Task: estimate the r2SCAN result for Ti$_{6}$FeSb$_{2}$ [P$\bar{6}$2m, #189].
Answer: volume 17 Å³ per atom

Q: What does r2SCAN give for Y3RhIn3Ge2 [P-62m]?
A: The volume is 22 Å³ per atom.

Q: What does r2SCAN give for Ti$_{10}$BBi$_{6}$ [P$\bar{3}$1m, #162]?
A: The volume is 19 Å³ per atom.

Q: What does r2SCAN+rVV10 give for LaPtSb [P6$_{3}$mc, #186]?
A: The volume is 25 Å³ per atom.

Task: estimate the r2SCAN result for ErAl$_{2}$Ge$_{2}$ [P$\bar{3}$m1, #164].
Answer: volume 20 Å³ per atom

Task: estimate the r2SCAN result for TaFe$_{4}$Ag [F$\bar{4}$3m, #216].
Answer: volume 13 Å³ per atom

Task: estimate the r2SCAN result for Mg$_{2}$Au$_{3}$Ga [P$\bar{3}$m1, #164].
Answer: volume 17 Å³ per atom

Task: estimate the r2SCAN result for TiPdZn6 [Amm2].
Answer: volume 14 Å³ per atom

Task: estimate the r2SCAN+U result for SrNi(SO$_{4}$)$_{2}$ [R$\bar{3}$, #148].
Answer: volume 12 Å³ per atom

Task: estimate the r2SCAN result for Ca$_{2}$PaPuO$_{8}$ [Cmmm, #65].
Answer: volume 15 Å³ per atom

Task: estimate the r2SCAN+rVV10 result for K$_{4}$PdAs$_{2}$S$_{8}$ [P$\bar{1}$, #2].
Answer: volume 26 Å³ per atom

Q: What does r2SCAN give for SrBeUN$_{3}$ [P2$_{1}$/m, #11]?
A: The volume is 14 Å³ per atom.

Task: estimate the r2SCAN result for Sc$_{6}$Sn$_{2}$N [Fm$\bar{3}$m, #225].
Answer: volume 20 Å³ per atom

Q: What does r2SCAN give for Ca$_{3}$Au$_{4}$Sn$_{2}$ [C2/m, #12]?
A: The volume is 24 Å³ per atom.

Q: What does r2SCAN+U give for K$_{2}$UW$_{3}$O$_{12}$ [R$\bar{3}$m, #166]?
A: The volume is 16 Å³ per atom.

Q: What does r2SCAN give for Ti$_{3}$V$_{2}$B$_{6}$ [Cmmm, #65]?
A: The volume is 9 Å³ per atom.